Computed values

Calculations on a neutral missing O atom in CrGaO3 [R3c] (40-site supercell, all Δμ = 0 relative to the elemental phases) with LDA (remark: doubtful: it includes the strain energy of another functional's geometry) yield an energy of formation of 5.33 eV. Calculations on a neutral missing Sn atom in ilmenite cadmium metastannate [R-3] (30-site supercell, all Δμ = 0 relative to the elemental phases) with PBE yield an energy of formation of 10.28 eV. Calculations on a neutral Au-on-Cu antisite (next to 8 Au and 4 Cu) in Cu3Au5 [I4/mmm] (32-atom cell, Au-rich growth conditions) with SevenNet-l3i5 (machine-learned potential) yield an energy of formation of -0.16 eV. Calculations on neutral O in an interstitial position in copper (Cu) (27-site supercell, all Δμ = 0 relative to the elemental phases) with PBEsol yield an energy of formation of 0.43 eV. Calculations on a neutral missing Si atom (site 3 of 3) in HfZrCu2Si4 [P4mm] (32-site supercell, all Δμ = 0 relative to the elemental phases) with PET-OMat-S (machine-learned potential) yield an energy of formation of 2.02 eV. With PBEsol, we obtain for a neutral vanadium-on-Hf antisite (site 2 of 2) in Hf2TiVO8 [P1] (36-site supercell, all Δμ = 0 relative to the elemental phases) (remark: doubtful: it relaxed to a cell whose proportions differ from the given one's by over 8%) an energy of formation of 3.04 eV. Calculations on a neutral Li interstitial in SnSi5C6 [P3m1] (48-atom cell, from the pure elements) with SevenNet-l3i5 (machine-learned potential) yield an energy of formation of 1.34 eV. Calculations on a neutral missing Cd atom in defect chalcopyrite cadmium gallium telluride (35-site supercell, all Δμ = 0 relative to the elemental phases) with PBE yield an energy of formation of 2.26 eV. Calculations on a neutral missing Si atom (site 4 of 4) in SnGe7Si4 [P3m1] (36-site supercell, all Δμ = 0 relative to the elemental phases) with PBEsol yield an energy of formation of 2.22 eV. With PBE, we obtain for a neutral Nb-on-Ru antisite in L12 NbRu3 (32-atom cell, Ru-rich growth conditions) an energy of formation of 0.96 eV. With PET-OMat-S (machine-learned potential), we obtain for neutral H in an interstitial position in L12 Ni3Fe (32-atom cell, Fe-rich growth conditions) an energy of formation of 0.11 eV. Calculations on a neutral missing Se atom (site 5 of 7) in GeBiSb3Se7 [P3m1] (36-site supercell, all Δμ = 0 relative to the elemental phases) with r2SCAN (remark: doubtful: it includes the strain energy of another functional's geometry) yield an energy of formation of 1.37 eV. Calculations on a neutral missing Rb atom in RbMnSb [P4/nmm] ((001) biaxial strain ε = -1.5% (indexed on the ordered crystal's axes), 24 atoms per cell, elemental reference states) with MACE-MPA-0 (machine-learned potential) yield an energy of formation of 0.71 eV. With PBEsol, we obtain for a neutral S-on-W antisite in a sheet of tungsten(IV) sulfide (WS2) (36-atom cell, W-rich growth conditions) (remark: doubtful: it includes the strain energy of another functional's geometry) an energy of formation of 7.05 eV. With MACE-MPA-0 (machine-learned potential), we obtain for neutral H in an interstitial position in SnGeSi2O8 [Imm2] (36-site supercell, all Δμ = 0 relative to the elemental phases) an energy of formation of 0.47 eV. Calculations on neutral H in an interstitial position in NbWSe4 [P-6m2] (24-site supercell, all Δμ = 0 relative to the elemental phases) with optB88-vdW (remark: doubtful: it includes the strain energy of another functional's geometry) yield an energy of formation of -0.64 eV. Calculations on a neutral missing Cd atom in CdScInO4 [R3m] (28-site supercell, all Δμ = 0 relative to the elemental phases) with PW91 (remark: doubtful: it includes the strain energy of another functional's geometry) yield an energy of formation of 5.27 eV. Calculations on a neutral missing Si atom (site 5 of 5) in SnSi5Ge6 [Pm] (24-site supercell, all Δμ = 0 relative to the elemental phases) with LAK (remark: doubtful: it includes the strain energy of another functional's geometry) yield an energy of formation of 2.57 eV. Calculations on a neutral missing Se atom in RbLuSe2 [R-3m] (28-site supercell, all Δμ = 0 relative to the elemental phases) with PBE+D3(BJ) (remark: doubtful: it includes the strain energy of another functional's geometry) yield an energy of formation of 4.85 eV. With vdW-DF-C09, we obtain for a neutral missing Pd atom in LiPd [P-6m2] (36-atom cell, Li-rich growth conditions) (remark: doubtful: it includes the strain energy of another functional's geometry) an energy of formation of 1.19 eV. Calculations on a neutral Ti vacancy in Hf2Zr3TiN6 [P3m1] (48-atom cell, from the pure elements) with MACE-MPA-0 (machine-learned potential) yield an energy of formation of 2.94 eV. Calculations on a neutral missing Ta atom (next to 3 S and 3 Se) in Ta2Mo2SSe7 [P3m1] (36-site supercell, all Δμ = 0 relative to the elemental phases) with PBE+D3(BJ) yield an energy of formation of 4.23 eV. With PET-OMAD-S (machine-learned potential), we obtain for a neutral missing Ir atom in C15 YIr2 (24-atom cell, Ir-rich growth conditions) an energy of formation of 2.32 eV. Calculations on a neutral Sn-on-I antisite in Sn6As3I2Cl [C2/m] (36-site supercell, all Δμ = 0 relative to the elemental phases) with PET-OMAD-S (machine-learned potential) yield an energy of formation of 1.12 eV. With LDA, we obtain for a neutral As-on-P antisite in ZnSiPAs [R3m] (28-site supercell, all Δμ = 0 relative to the elemental phases) an energy of formation of 0.42 eV. With PBEsol, we obtain for a neutral Si vacancy (site 3 of 3) in MoSi3C4 [P3m1] (32-atom cell, from the pure elements) an energy of formation of 5.72 eV. Calculations on a neutral In self-interstitial in InGa3Se4 [P3m1] (referenced to the elemental phases, 32 atoms per supercell, biaxial ε∥ = -1% in (0001)) with PET-OMat-S+D3(BJ) (machine-learned potential) yield an energy of formation of 1.57 eV. With MS2, we obtain for a neutral Al-on-vanadium antisite in vanadium aluminium carbide MAX phase [P6_3/mmc] (32-site supercell, all Δμ = 0 relative to the elemental phases) (remark: doubtful: it includes the strain energy of another functional's geometry) an energy of formation of 1.42 eV. Calculations on a neutral N vacancy (site 3 of 6) in In5GaN6 [P3m1] (36-atom cell, from the pure elements) with MACE-MPA-0 (machine-learned potential) yield an energy of formation of 1.10 eV. With PBEsol, we obtain for a neutral N interstitial in rock-salt ZrN [Fm-3m] (32-atom cell, Zr-rich) an energy of formation of 6.96 eV. With RPBE, we obtain for a neutral missing Mn atom in ilmenite-type MnNiO3 (40-site supercell, all Δμ = 0 relative to the elemental phases) (remark: doubtful: it includes the strain energy of another functional's geometry) an energy of formation of 5.58 eV. With LDA, we obtain for a neutral N self-interstitial in GaAl3N4 [Pm] (32-site supercell, all Δμ = 0 relative to the elemental phases) (remark: doubtful: it includes the strain energy of another functional's geometry) an energy of formation of 3.79 eV.